Computed values

## the reaction SiBr* → Br* + Si* on Mo(110) precovered with 14.3 Si per nm², 1.12 nm² cell
optB88-vdW//rev-vdW-DF2 results
remark: not checked against measurements; the surface itself rearranges; the layer rearranges into a higher form than its reference, and a lower one may exist
ΔE of reaction with adsorbates at infinite separation: -0.07 eV

## L12 ScAl$_3$ (space group Pm$\bar{3}$m, #221), antimony incorporated on the scandium sublattice (Sb$_{\mathrm{Sc}}$)
DFT-PBEsol results
remark: not checked against measurements
one third of the trace of the isotropic elastic dipole tensor, Tr(P)/3 (positive if the defect expands the lattice): 6.4 eV

## atomic F adsorbed on Al-terminated θ-CuAl2(001)
RPBE//rev-vdW-DF2 results
remark: the same calculation in rev-vdW-DF2 missed its lab check
adsorption energy, with more negative values meaning stronger binding: -5.24 eV
formation energy referenced to gas-phase HF and H$_2$: -1.56 eV

## amorphous InGaO_x (In/Ga = 1/1), O atom (bonded to 2 In and 1 Ga; 3.95 Å from the defect) at an O vacancy holding one H (charge +1; as H on metal; the missing O was bonded to 2 In and 1 Ga; nearest metals In at 1.8 Å, In at 2.0 Å, Ga at 2.8 Å, In at 3.6 Å and Ga at 3.7 Å)
HSE06 on r2SCAN geometries results
remark: such values missed their lab check; a learned potential made the glass; includes a lasting rearrangement of the glass
C_Q (e²qQ/h) of ¹⁷O: 6.03 MHz

## substitution step from [MoO$_2$F$_2$(H$_2$O)$_2$] + HF to [MoOF$_3$(OH)(H$_2$O)] + H$_2$O in water
PBE0-D3(BJ)/SMD//B3LYP-D4 with no outer waters results
remark: not checked against measurements, and ωB97M-V/SMD's mean absolute error on binding constants is 8.1 log units
log K value for the reaction at 25 °C: -2.8

## InGaZnO4 (space group P2/m), Au on Ga's site, Ga and Zn ordered in rows, charge +1, spin 1/2, about Cs symmetry, nucleus: Zn with 4 O at 1.95 to 2.00 Å, 2.0 Å from the atom with the most spin, mean of 2 alike
r2SCAN on HSE06 geometries results
remark: the sign means little, as η is near 1
eQV_zz/h (⁶⁷Zn): 9.31 MHz

## AlN(10$\bar{1}$0) with one NH$_2$ on each surface Al atom and one H on each surface N atom, N atom (in C3H9AlNO; bonded to 2 H and Al; accepting an H bond from N, donating an H bond to N) of the adsorbed product of the step N-AlMe(OiPr)* + NH3 → N-Al(NH2)(OiPr)* + CH4 (earlier: AlMe2(OiPr) monomer binds at N-H and loses Me as CH4), coverage = 1.08/nm2
r2SCAN ΔSCF on r2SCAN+rVV10 geometries results
remark: its lab check passed, but had no case like this; the product may have lower forms
N 1s BE (vs. E$_{vac}$ of the adsorbate-free surface, one-point calibration to experiment): 401.83 eV
N 1s core-level shift with respect to the substrate line: 0.97 eV
initial-state part of BE(N 1s) − BE(substrate N 1s): -0.08 eV
core-hole screening contribution to the N 1s BE shift relative to the substrate signal: 1.05 eV

## bixbyite In$_2$O$_3$ (space group Ia$\bar{3}$, #206), oxygen self-interstitial paired with the oxygen self-interstitial (O$_{\mathrm{i}}$–O$_{\mathrm{i}}$), lowest-energy structure taken separately for each charge
HSEsol results
remark: not checked against measurements
lowest principal value of the defect elastic dipole, q = -2, Fermi energy at the valence-band maximum (expansion positive): 17.1 eV
P$_2$ (principal elastic dipole components ordered P$_1$ ≤ P$_2$ ≤ P$_3$, positive = expansive), q = -2, E$_F$ = E$_{VBM}$: 20.2 eV
largest elastic dipole eigenvalue at charge -2, Fermi energy at the valence-band maximum (positive if the lattice expands): 21.5 eV

## amorphous HfO2 with 6.7 OH per nm², reaction O-H* + HfCp(NMe2)3 → O-Hf(C5H5)(NMe2)2* + HNMe2 (HfCp(NMe2)3 = (cyclopentadienyl)tris(dimethylamido)hafnium), 1.19 nm² cell
optB88-vdW//r2SCAN+rVV10 results
remark: r2SCAN+rVV10 missed its lab check on barriers; a lower path may exist; one patch of a glass that a learned potential made
saddle-point energy relative to the isolated reactants: -1.74 eV

## diamond-cubic Ge (space group Fd-3m), Ru migration by the interstitial mechanism, path: the lowest for long-range travel, charge 0
DFT-HSE06 results
remark: the same calculation in r2SCAN missed its lab check
activation volume for migration (positive when the barrier increases with pressure): 7.6 Å3
lowest slope of migration energy vs. tensile biaxial strain in the (001) plane among hop orientations: -68 meV/%
strain derivative of the migration barrier for biaxial strain in the (001) plane (tensile positive), maximum over orientations: -22 meV/%
lowest (signed) strain coefficient of the migration energy among orientations, under uniaxial tension along [110]: -45 meV/%
(∂E$_m$/∂ε)_max over orientations, uniaxial stress along [110], tension positive: -1 meV/%

## gas-phase dissociative electron attachment e⁻ + SnH3Et → SnH2Et⁻ + H
B2GP-PLYP-D3(BJ)//ωB97X-D3(BJ) results
remark: not checked against measurements
thermodynamic energy threshold E$_{thr}$ at 0 K: 1.43 eV

## N DB with three Ga back bonds near the SiO$_2$/Al$_{0.25}$Ga$_{0.75}$N interfaces on the polar faces, 0.9 Å into the Al0.25Ga0.75N from interface 2, the N face, (000-1), of Al0.25Ga0.75N against SiO2, total charge 0, reaction: N• + H2 → N-H + H
DFT-HSE06 results
remark: one path at one site in one model; not checked against measurements
initial-state energy on the reaction path, measured from the bare neutral dangling bond and isolated H$_2$: 0.02 eV
energy of the final state with respect to the neutral dangling bond plus free H$_2$: -0.40 eV
reaction energy for infinitely separated reactants and products: -0.43 eV

## Au (space group Fm-3m), jump of one solute Al atom into a neighboring Au vacancy, 2.92 Å jump with fractional vector 0, 0.5, 0.5
RPBE results
remark: not checked against measurements
activation barrier for the jump: 0.34 eV

## a proton bound to O at the 180° domain wall on (100) in polar orthorhombic (Pca21) HfO2, with the tetragonal pattern kept and the polar layers in register, charge +1, defect at (0.25, 0.75, 0.25) of the non-polar parent's cell, 3-fold O site, one defect per 51 Å² of wall
LDA on r2SCAN+rVV10 geometries results
remark: not checked against measurements; the fixed cell favours places midway through a step; uncorrected for its images' field, which can attract the wall
defect–domain-wall binding energy (positive = attractive): 0.016 eV

## Ru adatom on free-standing single-layer hexagonal BN with an SW defect, as adsorbed, bottom-side approach
r2SCAN+rVV10 results
remark: the atom heals the defect
Bader charge of Ru: 0.23 e
Hirshfeld spin population of Ru, N↑ − N↓: 1.85 Bohr magnetons
total magnetic moment: 2 Bohr magnetons
minimum Ru–B distance: 2.29 Å
minimum Ru–N distance: 2.36 Å

## substitutional nitrogen impurity (N_O) in amorphous In-Ga-Zn-O of composition In:Ga:Zn = 1:1:2, O site with d(O–Ga) = 1.90 Å, d(O–Zn) = 2.08, 2.25 Å and d(O–In) = 2.09 Å in the defect-free cell, ε$_F$ at CBM, μ = ½E(N$_2$) and ½E(O$_2$)
DFT-r2SCAN results
remark: a learned potential made the glass; not checked against measurements, and a related check on crystals missed; a single hole may be bound too weakly; one site in one model
E$_f$ (q = 0): 4.42 eV

## Al on In's site with added H near the interface of amorphous HfO2 on amorphous In2O3, 6.7 Å into the amorphous In2O3 from interface 1
DFT-r2SCAN results
remark: one site in one model; not checked against measurements
binding energy versus interstitial H 4.9 Å into amorphous In$_2$O$_3$, positive if bound, p-type limit with E$_F$ at the a-In$_2$O$_3$ VBM: -0.33 eV
binding energy of H relative to interstitial H at 4.9 Å into the amorphous In$_2$O$_3$, positive for bound, E$_F$ at the a-In$_2$O$_3$ midgap: -0.33 eV
E$_b$ (positive if bound) vs. interstitial H 4.9 Å into amorphous In$_2$O$_3$, E$_F$ at the conduction band minimum of amorphous In$_2$O$_3$: -0.33 eV

## Os2Al3 (space group I4/mmm), jump of one host Os atom into a neighboring Os vacancy, 3.03 Å jump with fractional vector 0, 0, 0.21
r2SCAN + a wind-force scattering model results
remark: this method missed its lab check; its sign is often wrong in transition metals
electromigration wind-force coefficient K, Z*$_{wind}$ × ρ, with j parallel to the jump vector (negative = force in the direction of electron flow): -235 μΩ-cm

## perovskite BaSnO3, (001) film at -2% biaxial strain, space group I4/mcm
HSE06 on r2SCAN+rVV10 geometries results
remark: not checked against measurements
theoretical band-gap energy: 3.03 eV

## anatase TiO2 (space group I41/amd), Co migration by the interstitial mechanism, path: the lowest for long-range travel, charge +3
DFT-PBEsol results
remark: a rival form or path lies close; the supercell may bias an open shell's anisotropy; not checked against measurements
∂E$_m$/∂ε$_{biax}$ in the (001) plane, tensile strain positive: -11 meV/%
lowest (signed) strain coefficient of the migration energy among orientations, under uniaxial tension along [100]: -29 meV/%
(∂E$_m$/∂ε)_max over orientations, uniaxial stress along [100], tension positive: 19 meV/%

## cubic diamond (C), silicon at an interstitial site (Si$_{\mathrm{i}}$), net charge -1, 1 unpaired e⁻, 1E20 defects/cc, free-carrier scattering omitted
PBEsol (partly with r2SCAN force constants) + T-matrix and Boltzmann transport results
remark: the same calculation in r2SCAN missed its lab check on dopants that give free carriers; leaves out scattering by the defect's spin or reorientation; from a small supercell, whose images affect the defect strongly
κ$_L$ reduction at 300 K: 78 %
defect-induced thermal resistivity at 300 K: 1.6 m K/kW

## [In(HSO$_4$)(H$_2$O)$_5$]²⁺ complex in water, octahedral, singlet, ligand bound by 1 sulfuryl O, protonated at sulfuryl O; ligand, in any protonation state: sulfate
B3LYP-D4/C-PCM with no outer waters results
highest harmonic frequency: 3786 cm⁻¹

## a free-standing (111) film of 5 cation layers cut from cubic (Fm-3m) ZrO2, at -3% biaxial strain, bare, held to its symmetry
r2SCAN+rVV10 results
remark: not checked against measurements; keeps its phase only while its symmetry is held
average Bader charge on the cations of cation plane 1, counting inwards from the surface (mean of the two sides): 2.69 e
average Bader charge on the cations of cation plane 2, counting inwards from the surface (mean of the two sides): 2.71 e
average Bader charge on the cations of cation plane 3, counting inwards from the surface (mean of the two sides): 2.71 e

## W interstitial defect inside an unsupported 2H-WS$_2$ monolayer with 2% in-plane biaxial compressive strain
r2SCAN+rVV10 results
remark: the same atoms are lower as another defect; such values missed their lab check
(+/0) CTL above the VBM: 0.11 eV
(+/0) CTL below the CBM: 1.99 eV
(+1/0) charge transition level relative to the vacuum level: -5.75 eV
(0/−) CTL above the VBM: 2.31 eV
(0/−) CTL below the CBM: -0.20 eV
(0/-1) charge transition level relative to the vacuum level: -3.56 eV